Calculated properties

r2SCAN meta-GGA run on Cu2In (Fd-3m) finished: Cu-3d N(E_F) per eV per Cu atom = 0.081, In-5s N(E_F) per eV per In atom = 0.053, In-5p N(E_F) per eV per In atom = 0.29
r2SCAN meta-GGA run on Sc2GaGe (P21/m) finished: Sc-3d N(E_F) per eV per Sc atom = 0.95, Ga-4s N(E_F) per eV per Ga atom = 0.009, Ga-4p N(E_F) per eV per Ga atom = 0.27, Ge-4s N(E_F) per eV per Ge atom = 0.009, Ge-4p N(E_F) per eV per Ge atom = 0.17